PET-OMat-S (machine-learned potential) run on ordered Tl₂Cd₀.₅Hg₀.₅SiS₄ (P-42m, No. 111) (remark: without LO-TO splitting) finished: highest Γ-point phonon frequency = 475 cm⁻¹
SevenNet-0 (machine-learned potential) run on Ba₄SrCdN₂Bi₂ (Cmmm, No. 65) (remark: without LO-TO splitting) finished: highest Γ-point phonon frequency = 440 cm⁻¹
SevenNet-0 (machine-learned potential) run on Sc₃VCo₄ (R-3m, No. 166) (remark: without LO-TO splitting) finished: highest Γ-point phonon frequency = 249 cm⁻¹
PET-OMAD-S (machine-learned potential) run on TiCu₅ (F-43m, No. 216) (remark: without LO-TO splitting) finished: highest Γ-point phonon frequency = 407 cm⁻¹
DFT-PBEsol run on Sr₃TiPbO₇ (I4mm, No. 107) (remark: without LO-TO splitting) finished: highest Γ-point phonon frequency = 774 cm⁻¹
rVV10 run on C₄O₂Se₄ (P2₁/c, No. 14) (remark: without LO-TO splitting) finished: highest Γ-point phonon frequency = 1641 cm⁻¹
DFT-r2SCAN run on AuBe5-type UNi₅, (001) plane strained biaxially by +3%, remaining dimensions unchanged (remark: without LO-TO splitting) finished: highest Γ-point phonon frequency = 362 cm⁻¹
Stillinger-Weber (force field) run on ordered Hg₀.₅Cd₀.₅S (R3m, No. 160) (remark: without LO-TO splitting) finished: highest Γ-point phonon frequency = 370 cm⁻¹
r2SCAN+D3(BJ) run on C₈H₁₀ (Pbca, No. 61) (remark: without LO-TO splitting) finished: highest Γ-point phonon frequency = 3430 cm⁻¹
SevenNet-0 (machine-learned potential) run on AuPd₄NiSn₂ (Amm2, No. 38) (remark: without LO-TO splitting) finished: highest Γ-point phonon frequency = 166 cm⁻¹
DFT-r2SCAN run on ScLaSe3 (P21/m) (remark: without LO-TO splitting) finished: highest Γ-point phonon frequency = 303 cm⁻¹
DFT-r2SCAN run on Mg3ZnSTe3 (R3m) (remark: without LO-TO splitting) finished: highest Γ-point phonon frequency = 299 cm⁻¹
DFT-PBEsol run on B2 IrAl (Pm-3m) (remark: without LO-TO splitting) finished: highest Γ-point phonon frequency = 292 cm⁻¹
N12 run on MgAu2SiS4 (I-42m) (remark: without LO-TO splitting) finished: highest Γ-point phonon frequency = 492 cm⁻¹
PET-OMAD-S (machine-learned potential) run on NbZrInAl (P4mm, No. 99) (remark: without LO-TO splitting) finished: highest Γ-point phonon frequency = 314 cm⁻¹
HISS run on Sc2TaN3O (Immm) (remark: without LO-TO splitting) finished: highest Γ-point phonon frequency = 869 cm⁻¹
PET-MAD-S 1.6 (machine-learned potential) run on ZrAuSb (Pnma, No. 62) (remark: without LO-TO splitting) finished: highest Γ-point phonon frequency = 192 cm⁻¹
SevenNet-0 (machine-learned potential) run on Cu₂GeSeTe₂ (Cmc2₁, No. 36) (remark: without LO-TO splitting) finished: highest Γ-point phonon frequency = 192 cm⁻¹
DFT-r2SCAN run on LaGaO (P4/nmm, No. 129) (remark: without LO-TO splitting) finished: highest Γ-point phonon frequency = 453 cm⁻¹
SevenNet-0 (machine-learned potential) run on SrSnHf₂O₆ (P4/mmm, No. 123) (remark: without LO-TO splitting) finished: highest Γ-point phonon frequency = 765 cm⁻¹
PET-OMAD-S (machine-learned potential) run on ordered In₀.₇₅Ga₀.₂₅Te₀.₇₅Se₀.₂₅ (Cm, No. 8) (remark: without LO-TO splitting) finished: highest Γ-point phonon frequency = 135 cm⁻¹
DFT-PBEsol run on La₅Cd₂Sn (I4/mcm, No. 140) (remark: without LO-TO splitting) finished: highest Γ-point phonon frequency = 140 cm⁻¹
DFT-r2SCAN run on Ti₆N₆TeS₂ (P-31m, No. 162) (remark: without LO-TO splitting) finished: highest Γ-point phonon frequency = 673 cm⁻¹
PET-OMAD-S (machine-learned potential) run on Cu₃Ga₂Sn (Amm2, No. 38) (remark: without LO-TO splitting) finished: highest Γ-point phonon frequency = 183 cm⁻¹
MACE-MPA-0 (machine-learned potential) run on YNiZn₄ (F-43m, No. 216) (remark: without LO-TO splitting) finished: highest Γ-point phonon frequency = 267 cm⁻¹
DFT-PBEsol run on Zr6FeBi2 (P-62m) (remark: without LO-TO splitting) finished: highest Γ-point phonon frequency = 210 cm⁻¹
PET-OMat-S (machine-learned potential) run on CrTa₂CN₂ (I4/mmm, No. 139) (remark: without LO-TO splitting) finished: highest Γ-point phonon frequency = 825 cm⁻¹
MACE-MPA-0 (machine-learned potential) run on Sr₂Fe₃O₅ (Immm, No. 71) (remark: without LO-TO splitting) finished: highest Γ-point phonon frequency = 446 cm⁻¹
rVV10 run on C₄₀H₆₀N₂O₆ (P-1, No. 2), under an applied pressure of 2 GPa (remark: without LO-TO splitting) finished: highest Γ-point phonon frequency = 3171 cm⁻¹
DFT-r2SCAN run on L21 InMnAu₂ (remark: without LO-TO splitting) finished: highest Γ-point phonon frequency = 143 cm⁻¹
PET-OMat-S (machine-learned potential) run on Pt₂ZnGa₂ (P-3m1, No. 164) (remark: without LO-TO splitting) finished: highest Γ-point phonon frequency = 207 cm⁻¹
HSE06+D3(BJ) run on C₆H₃F₃ (C2/c, No. 15), under an applied pressure of 1.5 GPa (remark: without LO-TO splitting) finished: highest Γ-point phonon frequency = 3281 cm⁻¹